Simulation summary

[DD-r2SCAN] HfSiO4 [I41/amd], Ge on Hf's site, net spin 1 μB at charge -1 and 0 μB at charge -2 (remark: one charge is never the lowest (negative U)): total mass-weighted distortion ΔQ (-1/-2) = 3.78 amu^½ Å, maximum ionic displacement between the -1 and -2 charge states = 0.32 Å
[r²SCAN] tetragonal Al₃Nb [No. 139], N bound to the Al vacancy, lowest-energy Al site, N coordinated by 3 Al and 2 Nb: lowest of the three local vibrational mode energies of N (host atoms fixed) = 51 meV, energy quantum of the second-highest of the three localised nitrogen vibrations with the host held fixed = 56 meV, vibrational quantum hν of N in a rigid host (stiffest of three modes) = 86 meV
[rev-vdW-DF2] HCO adsorbed on the Ru(0001) surface precovered with 5.9 × 10^14 C₂H₅/cm², 1.02 nm² surface supercell (remark: the layer rearranges into a higher form than its reference, and a lower one may exist; an adsorbed state may be short-lived): d(C_ads–Ru_surf), shortest = 2.05 Å, d(O_ads–Ru_surf), shortest = 2.10 Å, intra-adsorbate C–H bond length = 1.11 Å, intra-adsorbate C–O bond length = 1.31 Å
[PBEsol] α-cristobalite SiO₂(101) with a single-silanol density of 4.9 nm⁻², band of the rock of CH2 bonded to two C (the highest in wavenumber of 5 such; one mode per cell) at the reacting site after the step O-H* + Ir(EtCp)(cod) → O-Ir(cod)* + EtCpH (cod = 1,5-cyclooctadiene), 1.6 nm² supercell (remark: not checked against measurements; another conformer than in r2SCAN+rVV10; the product may have lower forms): absolute IR intensity A per cell (E-field perpendicular to the surface) = 9.2 km/mol
[PBEsol] β-Si₃N₄(101̄0) (NH₂: 4.5 nm⁻², NH: 4.5 nm⁻²), band of the Si-N stretch of NH2 bonded to Si (2 modes per cell) at the reacting site before the step N-H* + SiMe3(NMe2) → N-SiMe3* + HNMe2, 1.3 nm² supercell (remark: such values missed their lab check in r2SCAN+rVV10): intensity-weighted band center in the harmonic approximation = 823 cm⁻¹
[r2SCAN on HSE06 geometries] AsGa, Si substituting for Ga next to a missing Ga atom (Si_Ga–v_Ga), charge 0, spin 1, about C1 symmetry, nucleus: Ga with 4 As at 2.45 to 2.52 Å, 5.95 Å from the atom with the most spin (remark: the ground state is unsure; the isotropic part lacks core polarization; in a test radical the isotropic part was over 25% off the all-electron value): ⁶⁹Ga isotropic hyperfine coupling = 32.6 MHz, axial hyperfine coupling constant b of ⁶⁹Ga (with A∥ = a + 2b) = 3.54 MHz
[HSE06 (relaxed in HSE06) + transition-state theory with r2SCAN prefactors] interstitial H in amorphous In-Si-Zn oxide (In:Si:Zn = 3:1:2), 145-atom sample no. 4 (remark: a learned potential made the glass; the activation energy is too high, to judge by measurements on In-Ga-Zn oxides): activation energy of the defect's diffusivity at charge +1, 100 to 400 °C = 1.13 eV, log₁₀(D₀ / cm² s⁻¹) for charge state +1, 100–400 °C = -1.4
[r²SCAN] interstitial H in amorphous Ga-Zn-O with an Ga/Zn atomic ratio of 1/5, Fermi energy at E_C, chemical potential set by ½H₂ (remark: a learned potential made the glass; not checked against measurements): SD over samples of the formation energy at the ground-state site, q = +1 = 0.19 eV
[r2SCAN+rVV10] a bilayer of GaSe-type GaInSe2 (Se-In-Ga-Se from the bottom) on ZrSe2 in AbC AccA stacking, sites lettered from the bottom, anions in capitals, strained to a common lattice (remark: not checked against measurements): interlayer gap Δz between the interfacial atomic planes = 3.142 Å, potential step (top vacuum minus bottom vacuum) = 325.1 mV, rigid-layer shear (C) mode frequency = 14.0 cm⁻¹, rigid-layer breathing mode frequency = 28.0 cm⁻¹, net electron gain of the top layer from the bottom layer = -0.77 ×10¹² cm⁻²
[r²SCAN] wurtzite GaN [P63mc], Be on Ga's site next to Mg on Ga's site, net spin 1 μB at charge -1 and 0 μB at charge -2 (remark: the pair isn't bound at some charges; such energies were too low in their lab check): vertical transition energy for radiative electron capture, initial charge state -1 = 1.53 eV, vertical photoionisation energy for hole release from charge state -1 = 0.83 eV
[transition-state theory on RPBE with r2SCAN+rVV10's prefactor] lone P ad-atom directly on TaC(100), with no layer in between (remark: the same calculation in r2SCAN+rVV10 missed its lab check on barriers): k_hop per path along the easiest direction (T = 25 °C) = 0.0049 s⁻¹, k_hop per path along the easiest direction (T = 100 °C) = 3.7 s⁻¹, k_hop per path along the easiest direction (T = 250 °C) = 6900 s⁻¹, k_hop per path along the easiest direction (T = 400 °C) = 450000 s⁻¹
[r²SCAN] an extra Sr atom in amorphous sp²-bonded BN, charge +2, mean over cells' lowest sites (remark: the glass is a bond-switching model): net Bader charge of Sr = 1.65 e, net spin moment = 0.0 μ_B
[r2SCAN+rVV10] clean Al(100) surface after uptake of 12.6 N atoms/nm², surface unit cell of 1.27 nm² (remark: a rebuilt layer, which a real surface needn't reach): avg. Bader partial charge prior to modification, surface Al binding 3 added N = 0.00 e, avg. Bader partial charge, surface Al carrying 3 added N, after modification = 2.42 e, mean Al–Al back-bond length before modification, for back bonds that stay intact, surface Al bonded to 3 of the added N = 2.838 Å, final mean length of surviving Al–Al back bonds at surface Al coordinated by 3 added N = 3.079 Å
[r2SCAN+rVV10] dimer-reconstructed diamond(100)-(2×1) capped with one H per dimer atom, etch step (*C)2(*CH)CH + HF(g) → (*C)(*CH)CHF + *CH (HF breaking the C-C back bond), 1.01 nm² supercell: zero-point vibrational energy (ZPVE) correction to the barrier height from the adsorbed state = 0.06 eV, ΔE_ZPE of the transition state vs. separated reactants = 0.07 eV, ΔE_ZPE of adsorption into the pre-reaction state = 0.01 eV, vibrational zero-point correction to the product energy with respect to the infinitely separated reactants = 0.21 eV
[RPBE//rev-vdW-DF2] reaction Si3H8* → SiH3SiH2* + SiH3* on Si-terminated IrSi(011) (axes b < a < c) precovered with 7.6 Si per nm², 1.57 nm² surface supercell (remark: it binds differently on the clean surface; the clean surface's value is doubtful): transition-state destabilisation relative to the clean surface, both energies referenced to the gas (positive = less stable) = 0.37 eV
[r2SCAN+rVV10//rev-vdW-DF2] SiI₂* → SiI* + I* on Si-terminated NbSi₂(101̄2) with 15.6 Si/nm² preadsorbed, 1.53 nm² surface supercell (remark: the same calculation in rev-vdW-DF2 missed its lab check on clean surfaces' barriers; the surface itself rearranges; the layer rearranges into a lower form than its reference; an adsorbed state may be short-lived; the layer has a lower arrangement that the search missed; the layer is metastable): energy barrier for the surface reaction from the adsorbed initial state = 0.11 eV, E_a of the reverse step, with the products adsorbed apart as the reference = 0.70 eV